DFT results

formula, system, method, remark, result
(101) face of alpha-cristobalite SiO2 carrying 4.9 hydroxyls per square nanometre as single silanols, "C atom (in C7H12HfNO2; bonded to 3 H and N; one of 2 alike) of the adsorbed product of the step O-Hf(C5H5)(NMe2)2* + H2O2 → O-Hf(C5H5)(NMe2)(OOH)* + HNMe2 (earlier: HfCp(NMe2)3 binds at O-H and loses NMe2 as HNMe2), surface coverage 0.61 nm⁻²", HSE06 ΔSCF on r²SCAN+rVV10 geometries, "its lab check passed, but had no case like this; the product may have lower forms", "E_B(C 1s) (adsorbate-free surface E_vac = 0, calibrated to one experimental line) 290.77 eV"
pristine (0001) facet of α-phase Al2O3, "C atom (bonded to N and 3 C; C-N 1.46 Å, C-C 1.54 to 1.55 Å) of intact adsorbed W(NtBu)2(NMe2)2, surface coverage 0.73 nm⁻²", r²SCAN ΔSCF on r²SCAN+rVV10 geometries, "its lab check passed, but had no case like this", "E_B(C 1s) (adsorbate-free surface E_vac = 0, calibrated to one experimental line) 292.26 eV"
Ru(0001)-(2×2) with 0.25 ML of O in hcp sites, "C atom (in C6H5S; bonded to 2 C and S, and to Ru of the surface) of reacted PhSH (split into C6H5S (on O and Ru) and H (on Ru)), surface coverage 0.99 nm⁻²", r²SCAN ΔSCF on r²SCAN+rVV10 geometries, "its lab check passed, but had no case like this; other products may be lower", C 1s core-level binding energy relative to E_F (calibrated against one experimental peak) 284.20 eV
Si(110) slab with every first-layer Si singly terminated by H, "C atom (in C5H9O2; bonded to 2 C and O) of reacted acetylacetone (enol) (turned into C5H9O2 (with H from the slab, on Si)), surface coverage 0.80 nm⁻²", r²SCAN ΔSCF on r²SCAN+rVV10 geometries, other products may be lower, "E_B(C 1s) (adsorbate-free surface E_vac = 0, calibrated to one experimental line) 290.98 eV"